{"compound": "pristine (0001) facet of β-phase Si₃N₄", "system": "surface N atom (bonded to 2 Si, and to Ti of the adsorbate; 0.3 Å below the adsorbate-free surface's top heavy atom; N-Si 1.70 to 1.75 Å, N-adsorbate Ti 2.13 Å; one of 2 alike) beside reacted Ti(NMe2)4 (split into C6H18N3Ti (on N and Si) and C2H6N (on Si)), coverage 0.67 × 10¹⁴ cm⁻²", "method": "r2SCAN ΔSCF on r2SCAN+rVV10 geometries", "remark": "its lab check passed, but had no case like this; the surface is metastable, as it has a lower form; other products may be lower", "BE(N 1s) relative to E_vac of the surface prior to adsorption (single-line experimental calibration) [eV]": 402.12, "N 1s BE shift from the substrate signal [eV]": -0.52, "N 1s core-level shift excluding final-state screening, relative to the same line of the substrate [eV]": -0.04, "screening component of the substrate-referenced nitrogen 1s binding-energy shift [eV]": -0.48}